When N on O's site in amorphous In-Ga-Zn oxide (In:Ga:Zn = 2:1:1) (at an O site originally bonded to Zn at 1.91 Å, Zn at 1.95 Å, In at 2.18 Å, In at 2.28 Å) is calculated with r2SCAN (remark: a learned potential made the glass; not checked against measurements, and a related check on crystals missed; one site in one model), the ε(+/−) − Ev is 0.68 eV.
When substitutional Au on the W site in freestanding 2H-WS2 monolayer is calculated with r2SCAN+rVV10 (remark: such values missed their lab check), the ε(+/0) − Ev is 0.40 eV, the donor ionization energy (+/0) is 1.58 eV, the (+1/0) charge transition level relative to the vacuum level is -5.56 eV, the acceptor ionization energy (0/−) is 1.37 eV, the Ec − ε(0/−) is 0.60 eV and the (0/-1) charge transition level relative to the vacuum level is -4.58 eV.
When substitutional silicon on the oxygen site in rutile GeO2 is calculated with G0W0@r2SCAN + r2SCAN relaxation energies (remark: an unsure finite-size correction; the host's gap may be too narrow; the carriers probably lie mostly on the host's atoms; not converged with the cell's size; not checked against measurements), the ε(4+/2+) − Ev is 2.60 eV.
We ran HSE06 on interstitial titanium in AlSb (remark: a lower state may be missing; spin-orbit coupling matters here, and is left out; less sure for a partly filled d or f shell; a charge may not be stable; this method missed its lab check) and found that its ε(2+/+) − Ev is 0.25 eV and its Ec − ε(2+/+) is 1.51 eV.
When substitutional arsenic on the oxygen site in low quartz (SiO2) (energetically preferred configuration in each charge state) is calculated with HSE06 (remark: not checked against measurements), the acceptor ionization energy (0/−) is 5.12 eV, the pressure coefficient of the (0/-1) transition level relative to the valence band maximum is 42 meV/GPa and the pressure coefficient of EC − ε(0/-1) is 63 meV/GPa.
We ran dielectric-dependent range-separated hybrid r2SCAN on an in-layer sulfur interstitial in freestanding single-layer 2H-MoS2 biaxially stretched by 4% (remark: the same atoms are lower as another defect; such values missed their lab check) and found that its ε(+/0) − Ev is 0.47 eV, its donor ionization energy (+/0) is 1.29 eV, its (+1/0) charge transition level relative to the vacuum level is -5.90 eV, its acceptor ionization energy (0/−) is 1.81 eV, its Ec − ε(0/−) is -0.05 eV and its (0/-1) charge transition level relative to the vacuum level is -4.55 eV.
When interstitial aluminum in 3C-SiC is calculated with HSE06 (remark: a lower state may be missing; a less sure level; may be too deep; this method missed its lab check), the ε(3+/2+) − Ev is 1.59 eV, the Ec − ε(3+/2+) is 0.63 eV, the ε(2+/+) − Ev is 1.98 eV and the Ec − ε(2+/+) is 0.25 eV.
We ran dielectric-dependent range-separated hybrid r2SCAN on Zn_Sn in a puckered SnSe single layer without substrate (remark: the defect holds the carrier little better than the perfect sheet does; one charge is never the lowest in HSE06 (negative U); such values missed their lab check) and found that its acceptor ionization energy (0/−) is 1.90 eV, its Ec − ε(0/−) is 0.29 eV and its (0/-1) charge transition level relative to the vacuum level is -3.19 eV.
When substitutional chromium on the aluminum site in ScAl7N8 (Cm, #8) (atomically ordered alloy, substitution at the 2a Wyckoff site, 4 neighbouring N atoms, average site–N distance 1.91 Å) is calculated with r2SCAN with HSE06 band edges (remark: less sure for a partly filled d or f shell; the host's gap may be too narrow; this method missed its lab check), the ε(−/2−) − Ev is 4.72 eV and the Ec − ε(−/2−) is 0.63 eV.
We ran r2SCAN with HSE06 band edges + a hydrogenic model with r2SCAN's band mass on interstitial titanium in WO3 (P2_1/c, #14) (remark: a lower state may be missing; less sure for a partly filled d or f shell; the host's gap is unsure) and found that its ε(4+/3+) − Ev is 2.90 eV, its Ec − ε(4+/3+) is 0.20 eV, its ε(3+/2+) − Ev is 3.00 eV, its Ec − ε(3+/2+) is 0.11 eV, its ε(2+/+) − Ev is 3.05 eV and its Ec − ε(2+/+) is 0.05 eV.
We ran r2SCAN with HSE06 band edges + a polaron self-interaction correction on Ru on Li's site in ferroelectric LiTaO3 (R3c) (remark: less sure for a partly filled d or f shell; a charge may not be stable; the host's gap is unsure) and found that its ε(+/0) − Ev is 4.57 eV and its donor ionization energy (+/0) is 0.87 eV.
When substitutional lithium on the aluminum site adjacent to substitutional oxygen on the nitrogen site in AlN (energetically preferred configuration in each charge state) is calculated with DD-r2SCAN (remark: the spin is unsure; not checked against measurements), the ε(+/0) − Ev is 1.07 eV, the pressure coefficient of the (+1/0) transition level relative to the valence band maximum is -7 meV/GPa and the pressure coefficient of EC − ε(+1/0) is 51 meV/GPa.